Simulation summary

When a two-dimensional structure of BiTaS2Se2 (No. 8) (1 layer) is calculated with PBE+D3(BJ), the cleavage energy is 0.42 J/m^2.
When a two-dimensional structure of beta-gallium selenide (2 layers) is calculated with PBE+D3(BJ), the cleavage energy is 0.30 J/m^2.
When a sheet of W2S3Se (Pm) (2 layers) is calculated with PBE+D3(BJ), the cleavage energy is 0.59 J/m^2.
We ran PBE+D3 on a two-dimensional structure of ordered InTe0.5Se0.5 (No. 160) (1 layer) and found that its cleavage energy is 0.29 J/m^2.
We ran PBE+rVV10L on a two-dimensional structure of 2H-tungsten ditelluride (2 layers) and found that its cleavage energy is 0.35 J/m^2.
We ran rev-vdW-DF2 on a two-dimensional structure of hexagonal molybdenum ditelluride (3 layers) and found that its cleavage energy is 0.38 J/m^2.
When a two-dimensional structure of orthorhombic germanium selenide (3 layers) is calculated with rev-vdW-DF2, the cleavage energy is 0.51 J/m^2.
We ran PBE+D3(BJ) on a two-dimensional structure of InNbP2Br2 (No. 6) (1 layer) and found that its cleavage energy is 0.34 J/m^2.
When a two-dimensional structure of Sc2Ge2S5 (No. 164) (2 layers) is calculated with rev-vdW-DF2, the cleavage energy is 0.29 J/m^2.
We ran r²SCAN+D3(BJ)-ATM on a two-dimensional structure of MoPBr (No. 186) (3 layers) and found that its cleavage energy is 0.82 J/m^2.
We ran LDA on a two-dimensional structure of ordered GeS0.5Se0.5 (No. 11) (3 layers) and found that its cleavage energy is 0.51 J/m^2.
When a two-dimensional structure of PtSeTe (No. 156) (5 layers) is calculated with PBE+D3(BJ), the cleavage energy is 0.93 J/m^2.
We ran r²SCAN+rVV10 on a two-dimensional structure of SnO (tin monoxide) (No. 31) (3 layers) and found that its cleavage energy is 0.39 J/m^2.
We ran MACE-MPA-0+D3(BJ) (machine-learned potential) on a two-dimensional structure of Ge2CO2 (No. 119) (2 layers) and found that its cleavage energy is 0.79 J/m^2.
We ran PET-OMAD-S+D3(BJ) (machine-learned potential) on a two-dimensional structure of InTe (indium monotelluride) (No. 160) (3 layers) and found that its cleavage energy is 0.52 J/m^2.
We ran PBE+D3(BJ) on a two-dimensional structure of ordered WS0.5Se1.5 (No. 31) (1 layer) and found that its cleavage energy is 0.57 J/m^2.
We ran PET-MAD-S 1.6 (machine-learned potential) on a two-dimensional structure of TiSnSe4 (No. 10) (2 layers) (remark: doubtful: it includes the strain energy of another functional's geometry) and found that its cleavage energy is 0.07 J/m^2.
When a two-dimensional structure of HfZrS2Se2 (No. 10) (1 layer) is calculated with PBE+D3(BJ), the cleavage energy is 0.41 J/m^2.
When a sheet of BAs (P3m1) (2 layers) is calculated with rev-vdW-DF2, the cleavage energy is 0.33 J/m^2.
When a two-dimensional structure of Zn2NCl (No. 156) (3 layers) is calculated with PBE+D3(BJ), the cleavage energy is 0.39 J/m^2.
We ran PBE+D3(BJ) on a sheet of ZrSnS4 (C2/m) (1 layer) and found that its cleavage energy is 0.35 J/m^2.
When a sheet of GeBi2Te4 (R3m) (1 layer) is calculated with LDA, the cleavage energy is 0.39 J/m^2.
We ran PBE+D3(BJ) on a two-dimensional structure of brucite (MgH2O2) (5 layers) and found that its cleavage energy is 0.62 J/m^2.
We ran rev-vdW-DF2 on a two-dimensional structure of FeCl3 (ferric chloride) (No. 149) (2 layers) and found that its cleavage energy is 0.22 J/m^2.
We ran PBE+D3(BJ) on a two-dimensional structure of Bi2Te2Se (No. 166) (2 layers) and found that its cleavage energy is 0.45 J/m^2.
When a two-dimensional structure of MnBiInTe4 (No. 160) (1 layer) is calculated with PBE+D3(BJ), the cleavage energy is 0.47 J/m^2.
We ran PBE+D3(BJ) on a two-dimensional structure of WReS2Te2 (No. 6) (1 layer) and found that its cleavage energy is 0.54 J/m^2.
We ran rev-vdW-DF2 on a sheet of Pb2SnGeS4 (Pm) (1 layer) and found that its cleavage energy is 0.64 J/m^2.
We ran r²SCAN+D3(BJ) on a sheet of Hf2Sn2S3Se5 (Cm) (2 layers) and found that its cleavage energy is 0.33 J/m^2.
We ran r²SCAN+rVV10 on a two-dimensional structure of CrSBr (chromium sulfide bromide) (No. 59) (2 layers) and found that its cleavage energy is 0.25 J/m^2.
We ran SevenNet-0+D3(BJ) (machine-learned potential) on a two-dimensional structure of MoSeTe (No. 160) (3 layers) and found that its cleavage energy is 0.58 J/m^2.
When a sheet of 1T-HfSe2 (P-3m1) (4 layers) is calculated with r²SCAN+rVV10, the cleavage energy is 0.31 J/m^2.